At the r2SCAN+D3(BJ) level, hafnium zirconium tin sulfide (HfZrSn2S8) (Pm) shows a hole mass (harmonic mean over directions) of 0.619 m_e.
At the r²SCAN level, GeSi5 (Pmma) (uniaxial strain ∥ [010]: -2.4%) shows a hole mass (harmonic mean over directions) of 0.204 m_e, an energy relative to the unstrained cell of 6.591 meV/atom and a uniaxial stress, positive in tension of -4.311 GPa.
Measurements on GeTe (R3m) find a hole mass of 0.3 m_e (2e+20 carriers per cm³, density-of-states). According to mBJ, rhombohedral GeTe has a hole mass (harmonic mean over directions) of 0.178 m_e.
According to PBE, cubic Ba2BiTaO6 (Fm-3m) (+2% uniaxial strain along [111]) has a hole mass (harmonic mean over directions) of 0.380 m_e, an energy relative to the unstrained cell of 1.718 meV/atom and a uniaxial stress, positive in tension of 1.554 GPa.